Computed values

TaN, (11-20) film, about 7 Å thick, with V for the outermost Ta by DFT (PBE) -> DOS within ~0.2 eV of EF 0.326 states/eV per atom, spin polarization near the Fermi level 19.43 %, highest spin moment of any atom 1.466 Bohr magnetons
Ti₄Ni₄Ge₂PtSi [Pm] by r2SCAN meta-GGA -> DOS within ~0.4 eV of EF 0.675 states/eV per atom
VZrSi [P4/nmm], (100) face, 5.5 Å thin film by DFT (PBE) -> mean nearest-neighbor separation 2.576 Å, height difference between the highest and lowest nuclei in the film 3.724 Å, minimum distance between any two atoms 2.499 Å
SnCuNi₂ [Ama2], (100) face, 8.5 Å thin film by DFT (PBE) -> DOS within ~0.2 eV of EF 0.669 states/eV per atom
CoFe [Cmmm], (100) surface, 9.9 Å film by DFT (PBE) -> work function φ 4.02 eV
VS2 [P-3m1], sheet, 3 layers by PBE+D3(BJ) -> mean nearest-neighbor separation 2.332 Å, thickness d from the bottommost to the topmost atom 14.19 Å, mean interlayer distance 5.617 Å
In2GaAs3 [Imm2], (100) surface, 8.4 Å film by DFT (PBEsol) -> γ_surf 0.56 J/m²
AuCu3-type In₃Y [Pm-3m], (111) face, 5.4 Å thin film by r2SCAN meta-GGA -> work function φ 3.54 eV
SiSeS [I212121] by PBEsol+D3 (remark: doubtful: it relaxed to a cell whose proportions differ from the given one's by over 8%) -> arithmetic mean of the Voigt and Reuss shear moduli 20.79 GPa, VRH Young's modulus 50.94 GPa, VRH Poisson's ratio 0.225, longitudinal acoustic velocity (polycrystalline average) 4.161 km/s, S-wave velocity of the polycrystalline material 2.478 km/s, Debye temperature from elastic constants 288.2 K
CdSbS₂Cl [Pnma], (001) face, 19.2 Å thin film by DFT (PBE) -> mean nearest-neighbor separation 2.535 Å, height difference between the highest and lowest nuclei in the film 17.63 Å, minimum distance between any two atoms 2.369 Å
NiFeB [Ima2], (010) face, 10.0 Å thin film by MACE-MPA-0 (machine-learned potential) -> γ_surf 3.05 J/m²
Rh₆MgAs₄ [P-6m2], Fe on the Rh site (4-fold site), 1 of 18 replaced by r2SCAN meta-GGA -> substitution energy E_sub 1.42 eV